Simulation summary

HISS gives a (110) film of HfCu2In (about 9 Å thick) a density of electronic states g(E) within roughly 0.2 eV on either side of the Fermi level of 0.290 states/eV per atom. HSE12s gives the (100) face of YPt2Cu2 in I4/mmm (7.5 Å thin film) a density of electronic states g(E) within roughly 0.2 eV on either side of the Fermi level of 0.216 states/eV per atom. HSE12s predicts that the (11-20) face of Cr2AlC in R-3m (4.2 Å thin film) has a density of electronic states g(E) within roughly 0.2 eV on either side of the Fermi level of 0.311 states/eV per atom, a spin polarization near E_F of 35.13 % and a largest local spin magnetic moment μ_spin of 3.091 μ_B. BEEF-vdW predicts that MnPtAl in P63/mmc has a density of electronic states g(E) within roughly 0.2 eV on either side of the Fermi level of 0.577 states/eV per atom, a spin polarization near E_F of -36.28 % and a largest local spin magnetic moment μ_spin of 3.275 μ_B. SCAN+rVV10 gives Sc5AuCu4 in P4/mmm a density of electronic states g(E) within roughly 0.2 eV on either side of the Fermi level of 0.645 states/eV per atom. PBEsol+SOC predicts that the (0001) surface of CoNi2 in P-3m1 (12.0 Å film) has a density of electronic states g(E) within roughly 0.2 eV on either side of the Fermi level of 1.302 states/eV per atom, a largest local spin magnetic moment μ_spin of 1.713 μ_B and a maximum absolute m_orb over all atomic sites of 0.074 μ_B. SG4 gives the (100) face of Ti5PdSb2 in I4/mcm (10.4 Å thin film) a density of electronic states g(E) within roughly 0.2 eV on either side of the Fermi level of 1.332 states/eV per atom. HSEsol predicts that the (100) face of ThSi2-type USi2 (7.7 Å thin film) has a density of electronic states g(E) within roughly 0.2 eV on either side of the Fermi level of 0.593 states/eV per atom. HSE03 predicts that a (101) film of Ti4PtZn (about 9 Å thick, with Hf for the outermost Ti) has a density of electronic states g(E) within roughly 0.2 eV on either side of the Fermi level of 0.732 states/eV per atom. DFT-PBEsol predicts that the (100) face of SrMgHfPt2 in I-4m2 (8.7 Å thin film) has a density of electronic states g(E) within roughly 0.2 eV on either side of the Fermi level of 0.762 states/eV per atom. HISS predicts that Rh5Ni4 in I4/mmm has a density of electronic states g(E) within roughly 0.2 eV on either side of the Fermi level of 0.309 states/eV per atom, a spin polarization near E_F of -42.54 % and a largest local spin magnetic moment μ_spin of 1.444 μ_B. DFT-r2SCAN gives the (001) face of Fe4Al3 in I4/mmm (9.8 Å thin film) a density of electronic states g(E) within roughly 0.2 eV on either side of the Fermi level of 0.299 states/eV per atom and a largest local spin magnetic moment μ_spin of 2.615 μ_B. DFT-HSE06 predicts that the (100) surface of Ta3Mo in Pmma (4.6 Å film) has a density of electronic states g(E) within roughly 0.2 eV on either side of the Fermi level of 0.980 states/eV per atom. DFT-r2SCAN predicts that the (100) face of HfSnSe2Te2 in C2/m (12.4 Å thin film) has a density of electronic states g(E) within roughly 0.2 eV on either side of the Fermi level of 0.306 states/eV per atom. HSE12s predicts that the (11-20) face of HfZrCSb in P-3m1 (8.5 Å thin film) has a density of electronic states g(E) within roughly 0.2 eV on either side of the Fermi level of 0.321 states/eV per atom. DFT-PBEsol gives Pd4Cu5 in I4/mmm a density of electronic states g(E) within roughly 0.2 eV on either side of the Fermi level of 0.558 states/eV per atom, a Hill shear modulus of 52.80 GPa, a VRH-averaged elastic modulus E of 144.5 GPa, an elastic constant C11 of 268.6 GPa, an elastic constant C12 of 116.4 GPa and an elastic constant C13 of 167.0 GPa. HISS gives the (110) surface of MnP-type PdGe in Pnma (9.1 Å film) a density of electronic states g(E) within roughly 0.2 eV on either side of the Fermi level of 0.238 states/eV per atom. DFT-r2SCAN predicts that Ga3Al2N2Sb3 in Cm has a density of electronic states g(E) within roughly 0.2 eV on either side of the Fermi level of 0.096 states/eV per atom. vdW-DF predicts that ordered Ba0.5Sr1.5Zn in P4mm has a density of electronic states g(E) within roughly 0.2 eV on either side of the Fermi level of 0.721 states/eV per atom. DFT-r2SCAN gives the (110) surface of Sr4Mg3Ag in P4/mmm (11.4 Å film) (remark: doubtful) a density of electronic states g(E) within roughly 0.2 eV on either side of the Fermi level of 0.950 states/eV per atom. WC gives hcp Sn in P63/mmc a density of electronic states g(E) within roughly 0.2 eV on either side of the Fermi level of 0.523 states/eV per atom and a ⟨v_F⟩ of 12.11 10⁵ m/s. DFT-PBEsol gives the (10-11) face of CaSn2Bi2 in R-3m (11.6 Å thin film) a density of electronic states g(E) within roughly 0.2 eV on either side of the Fermi level of 0.448 states/eV per atom. r²SCAN+D3(BJ)-ATM predicts that the (110) face of ordered TiIn0.8Ga0.2 in P4/mmm (4.1 Å thin film) has a density of electronic states g(E) within roughly 0.2 eV on either side of the Fermi level of 2.063 states/eV per atom. DFT-r2SCAN predicts that the (10-11) face of Pt3Au2 in R-3m (9.7 Å thin film) has a density of electronic states g(E) within roughly 0.2 eV on either side of the Fermi level of 1.033 states/eV per atom. DFT-r2SCAN gives the (010) face of Co3Si in Cmcm (11.0 Å thin film) a density of electronic states g(E) within roughly 0.2 eV on either side of the Fermi level of 0.614 states/eV per atom, a spin polarization near E_F of -42.60 % and a largest local spin magnetic moment μ_spin of 1.977 μ_B. DFT-PBEsol gives La3B4 in Immm a density of electronic states g(E) within roughly 0.2 eV on either side of the Fermi level of 0.683 states/eV per atom, a Hill shear modulus of 24.15 GPa, a VRH-averaged elastic modulus E of 63.75 GPa, a Voigt-Reuss-Hill Poisson ratio ν_VRH of 0.320, a longitudinal sound speed in the polycrystalline material of 3.962 km s⁻¹ and an isotropic aggregate V_S of 2.038 km s⁻¹. DFT (LDA) gives the (11-20) face of LaIrAl2 in R3m (6.5 Å thin film) a density of electronic states g(E) within roughly 0.2 eV on either side of the Fermi level of 0.728 states/eV per atom. DFT-r2SCAN predicts that a film with its surfaces parallel to the (11-20) planes of NaTiS2 (thickness ≈ 10 Å, Ag substituted for the outermost Na) has a density of electronic states g(E) within roughly 0.2 eV on either side of the Fermi level of 0.504 states/eV per atom. DFT-PBEsol gives TiTaNbRh in P4mm a density of electronic states g(E) within roughly 0.2 eV on either side of the Fermi level of 0.694 states/eV per atom, a ⟨v_F⟩ of 3.879 10⁵ m/s, a Hill shear modulus of 70.20 GPa, a VRH-averaged elastic modulus E of 188.4 GPa, an elastic constant C11 of 267.9 GPa and an elastic constant C12 of 191.8 GPa. r²SCAN+rVV10 predicts that an atomically thin sheet of VPtS4 in C2/m (1 monolayer) has a density of electronic states g(E) within roughly 0.2 eV on either side of the Fermi level of 0.219 states/eV per atom, a spin polarization near E_F of 58.54 % and a largest local spin magnetic moment μ_spin of 1.108 μ_B. DFT-PBEsol predicts that the (010) face of Sc5As4Se in Immm (8.1 Å thin film) has a density of electronic states g(E) within roughly 0.2 eV on either side of the Fermi level of 0.260 states/eV per atom. MS1 predicts that LiO3 in Imm2 has a density of electronic states g(E) within roughly 0.2 eV on either side of the Fermi level of 0.192 states/eV per atom and a ⟨v_F⟩ of 3.472 10⁵ m/s.